At the mTASK level, rocksaline MgMoN$_{2}$ shows an onset of strong absorption (10 per μm) of 2.402 eV, a reflectance at 589 nm of 34.26 %, a refractive index at 589 nm of 3.821, an extinction coefficient at 589 nm of 0.082, a refractive index at 193 nm of 2.964 and an extinction coefficient at 193 nm of 1.738.
According to r2SCAN meta-GGA, Na2HgSiSSe3 [Cm] has an onset of strong absorption (10 per μm) of 2.389 eV, a reflectance at 589 nm of 24.38 %, a refractive index at 589 nm of 2.942, an extinction coefficient at 589 nm of 0.156, a refractive index at 193 nm of 2.379 and an extinction coefficient at 193 nm of 1.235.
At the r2SCAN meta-GGA level, La2FeRhO6 [R-3] shows an onset of strong absorption (10 per μm) of 1.369 eV, a reflectance at 589 nm of 17.84 %, a refractive index at 589 nm of 2.422, an extinction coefficient at 589 nm of 0.286, a refractive index at 193 nm of 2.426 and an extinction coefficient at 193 nm of 1.143.
At the GW (G0W0@r²SCAN) level, Rb$_{2}$CdGeSe$_{4}$ [I$\bar{4}$, #82] (constrained to the K$_{2}$CdGeSe$_{4}$ lattice) shows an onset of strong absorption (10 per μm) of 3.766 eV, a reflectance at 589 nm of 15.21 %, a refractive index at 589 nm of 2.279, an extinction coefficient at 589 nm of 0.000, a refractive index at 193 nm of 2.255 and an extinction coefficient at 193 nm of 1.133.
According to DFT (PBEsol), Ba$_{2}$ZrPbO$_{6}$ [C2/m, #12] has an onset of strong absorption (10 per μm) of 3.219 eV, a reflectance at 589 nm of 17.54 %, a refractive index at 589 nm of 2.442, an extinction coefficient at 589 nm of 0.000, a refractive index at 193 nm of 2.236 and an extinction coefficient at 193 nm of 1.466.
At the r²SCAN+D3(BJ) level, Hf$_{2}$SnS$_{4}$Se$_{2}$ [P3m1, #156] (biaxial ε$_{∥}$ = +1.5%, (0001) plane) shows an onset of strong absorption (10 per μm) of 2.188 eV, a reflectance at 589 nm of 32.79 %, a refractive index at 589 nm of 3.647, an extinction coefficient at 589 nm of 0.330, a refractive index at 193 nm of 2.448 and an extinction coefficient at 193 nm of 1.867.
According to DFT (PBEsol), Zn2PN3 [Cmce] has an onset of strong absorption (10 per μm) of 3.390 eV, a reflectance at 589 nm of 22.16 %, a refractive index at 589 nm of 2.778, an extinction coefficient at 589 nm of 0.042, a refractive index at 193 nm of 2.756 and an extinction coefficient at 193 nm of 1.465.
At the rev-vdW-DF2 level, SeO2 [Pmc21] (-1% biaxial strain in the (010) plane) (remark: doubtful: it relaxed to a cell whose proportions differ from the given one's by over 8%) shows an onset of strong absorption (10 per μm) of 3.829 eV, a reflectance at 589 nm of 16.73 %, a refractive index at 589 nm of 2.385, an extinction coefficient at 589 nm of 0.000, a refractive index at 193 nm of 1.792 and an extinction coefficient at 193 nm of 1.593. Measurements on unstrained SeO2 (P42/mbc) find a refractive index of 1.76 (at 589 nm).
At the DFT (PBEsol) level, Ti$_{3}$Si$_{4}$C$_{7}$ [R3m, #160] shows an onset of strong absorption (10 per μm) of 1.253 eV, a reflectance at 589 nm of 37.21 %, a refractive index at 589 nm of 3.906, an extinction coefficient at 589 nm of 0.903, a refractive index at 193 nm of 2.486 and an extinction coefficient at 193 nm of 2.003.
According to r2SCAN meta-GGA, BeHg$_{3}$S$_{4}$ [P$\bar{4}$3m, #215] has an onset of strong absorption (10 per μm) of 2.342 eV, a reflectance at 589 nm of 26.41 %, a refractive index at 589 nm of 3.066, an extinction coefficient at 589 nm of 0.364, a refractive index at 193 nm of 2.303 and an extinction coefficient at 193 nm of 1.462.
According to HSE06 hybrid DFT, Nb$_{2}$MoO$_{8}$ [Cmm2, #35] has an onset of strong absorption (10 per μm) of 3.766 eV, a reflectance at 589 nm of 16.88 %, a refractive index at 589 nm of 2.395, an extinction coefficient at 589 nm of 0.000, a refractive index at 193 nm of 2.079 and an extinction coefficient at 193 nm of 1.537.
At the B3LYP level, BaAgPS$_{4}$ [I$\bar{4}$, #82] shows an onset of strong absorption (10 per μm) of 4.383 eV, a reflectance at 589 nm of 13.22 %, a refractive index at 589 nm of 2.142, an extinction coefficient at 589 nm of 0.000, a refractive index at 193 nm of 2.331 and an extinction coefficient at 193 nm of 1.267.